DFT results

With GGA-PBEsol, we obtain for AlIn3P2As2 in No. 35 a formation energy of -0.27 eV/atom.

With HSE, we obtain for Al2GaBP4 in No. 160 ((0001) in-plane biaxial strain of +2.4%, no out-of-plane cell relaxation) a calculated band gap of 1.58 eV.

Measurements on unstrained ZnTe (cubic, F-43m) find a band gap of 2.28 eV (300 K, direct). With HSE, we obtain for ZnTe (+4.5% [110]/[001] shear strain) a calculated smallest direct gap of 2.060 eV.

Calculations on Zn4SSeTe2 in P-42m with GGA-PBEsol yield a calculated smallest direct gap of 0.912 eV.